Computed values

We ran rev-vdW-DF2 on an ordered monolayer of the thiol C6H5F9S (R-SH → RS* + ½ H2, R = 1H,1H,2H,2H-perfluorohexyl) on adsorbate-free Al(111) surface (2.9 molecules per nm², 1 per cell) (remark: this kind of calculation missed its lab check) and found that its monolayer thickness (top atom of the uncoated surface to top atom of the molecules, excluding H) is 8.2 Å.
We ran r²SCAN on a Ga atom (bonded to 4 O; 2.84 Å from the defect) at interstitial H (charge -1; as H on metal; nearest metals Ga at 1.5 Å, In at 2.5 Å, Ga at 2.8 Å, Ga at 2.9 Å and Ga at 3.2 Å) in amorphous In-Ga-O with In:Ga = 1:5 (remark: such values missed their lab check; a learned potential made the glass; usually not the lowest form at this charge) and found that its ⁷¹Ga quadrupolar coupling constant C_Q is 17.2 MHz and its quadrupolar asymmetry parameter ηQ is 0.29.